Computed values

Q: What does PET-OMat-S (machine-learned potential) give for the (110) surface of Fe2CoPd (P4/mmm) (3.8 Å film)?
A: The surface energy is 2.0 J/m2.

Q: What does GGA-PBEsol give for ZnCdNi<sub>4</sub>O<sub>8</sub> (zinc cadmium nickel oxide) (F-43m) (remark: doubtful: the cell and its end members may not have kept one structure)?
A: The energy of mixing from ZnNi2O4 and CdNi2O4 in the Fd-3m structure is 12.61 meV/atom.

Task: estimate the r²SCAN result for a neutral Si vacancy (site 1 of 3) in Nb3WSi8 (Immm) (36-atom cell, from the pure elements).
Answer: formation energy 2.9 eV

Task: estimate the GGA-PBE result for a Se substitutional on P in Sn<sub>4</sub>As<sub>3</sub>P (Pm-3m) (1 in 4).
Answer: density of states within about 0.4 eV of the Fermi level 0.374 states/eV per atom

Q: What does rev-vdW-DF2 give for a 2D form of 3R-molybdenum diselenide (R3m) (1 layer)?
A: The electron affinity is 4.0 eV.

Q: What does GGA-PBEsol give for CsRbTeSe<sub>4</sub> (Cm)?
A: The volume is 33 Å³/atom.

Task: estimate the PET-OMAD-S (machine-learned potential) result for the (110) surface of rock-salt InP (Fm-3m) (5.9 Å film).
Answer: surface energy 0.8 J/m2
As measured, InP (F-43m) has a surface energy of 0.86 J/m² (single crystal, (110) face, indentation bend fracture).

Task: estimate the MACE-MPA-0+D3(BJ) (machine-learned potential) result for a neutral O vacancy in 2H-CuInO2 (P63/mmc) (32-atom cell, from the pure elements).
Answer: formation energy 4.4 eV